[r2SCAN] alpha-quartz SiO2 (P3221), Ga on Si's site next to Ge on Si's site, charge -1 (remark: such values missed their lab check): O 1s binding energy shift relative to defect-free bulk in the initial-state approximation (single atom 0.8 Å from the defect centre) = -1.47 eV, O 1s binding energy shift relative to defect-free bulk in the initial-state approximation (single atom 2.3 Å from the defect centre) = -0.73 eV, O 1s binding energy shift relative to defect-free bulk in the initial-state approximation (single atom 2.4 Å from the defect centre) = -1.82 eV, O 1s binding energy shift relative to defect-free bulk in the initial-state approximation (single atom 2.7 Å from the defect centre) = -1.87 eV, O 1s binding energy shift relative to defect-free bulk in the initial-state approximation (single atom 2.8 Å from the defect centre) = -0.73 eV, initial-state O 1s BE shift vs. pristine bulk (one atom at 3.0 Å from the defect center, lower-valued of 2 distinct environments there) = -1.84 eV
[r2SCAN] HfZrO4 (HZO) (Pc), Y(Hf), polar orthorhombic phase, alternating Hf/Zr (001) layers, charge state -1 (remark: such values missed their lab check): initial-state O 1s BE shift vs. pristine bulk (one atom at 2.2 Å from the defect center, lower-valued of 2 distinct environments there) = -0.45 eV, O 1s BE shift vs. defect-free bulk in the initial-state approximation (single atom 2.2 Å from the defect centre, higher-valued of 2 environments at this distance) = -0.37 eV, initial-state O 1s BE shift vs. pristine bulk (2-atom average, 2.3 Å from defect center, 3rd highest value of 3 site types there) = -0.39 eV, O 1s binding-energy shift from the defect-free crystal in the initial-state approximation (average of 2 atoms 2.3 Å from the defect center, 2nd highest shift of 3 distinct groups at that distance) = -0.34 eV, O 1s binding energy shift from the defect-free crystal in the initial-state approximation, for one atom 2.3 Å from the defect centre (highest value of 3 site types at this distance) = -0.26 eV, O 1s binding energy shift relative to defect-free bulk in the initial-state approximation (single atom 3.2 Å from the defect centre) = -0.09 eV
[r2SCAN] monoclinic ZrO2 (P21/c), Al on Zr's site next to F on O's site, charge 0, on the O site with 3 Zr at 2.05 to 2.16 Å (remark: such values missed their lab check): O 1s binding energy shift relative to defect-free bulk in the initial-state approximation (single atom 2.0 Å from the defect centre) = -0.16 eV, O 1s binding energy shift relative to defect-free bulk in the initial-state approximation (single atom 2.1 Å from the defect centre) = -0.25 eV, O 1s binding energy shift relative to defect-free bulk in the initial-state approximation (single atom 2.3 Å from the defect centre) = -0.30 eV, initial-state O 1s BE shift vs. pristine bulk (one atom at 2.5 Å from the defect center, lower-valued of 2 distinct environments there) = -0.53 eV, O 1s BE shift vs. defect-free bulk in the initial-state approximation (single atom 2.5 Å from the defect centre, higher-valued of 2 environments at this distance) = -0.25 eV, O 1s binding energy shift relative to defect-free bulk in the initial-state approximation (single atom 3.0 Å from the defect centre) = -0.01 eV
[r2SCAN] monoclinic hafnium oxide (P2_1/c), (V(O) + In(Hf)) complex, net charge -1, at the O lattice position having 3 Hf atoms 2.04 to 2.14 Å away (remark: such values missed their lab check): O 1s BE(defective) − BE(pristine), initial state only, single atom, 2nd highest value of 3 kinds of site at 3.0 Å from the defect centre = -0.01 eV, O 1s binding energy shift from the defect-free crystal in the initial-state approximation, for one atom 3.0 Å from the defect centre (highest value of 3 site types at this distance) = 0.13 eV, O 1s binding energy shift relative to defect-free bulk in the initial-state approximation (single atom 3.1 Å from the defect centre) = -0.07 eV, initial-state O 1s BE shift vs. pristine bulk (one atom at 3.6 Å from the defect center, lower-valued of 2 distinct environments there) = -0.89 eV, O 1s BE shift vs. defect-free bulk in the initial-state approximation (single atom 3.6 Å from the defect centre, higher-valued of 2 environments at this distance) = -0.82 eV, O 1s binding energy shift relative to defect-free bulk in the initial-state approximation (single atom 3.7 Å from the defect centre) = -0.05 eV